HSE06 run on TlBiF₆ (R3̄m) finished: magnetic moment = 0.00 μB/atom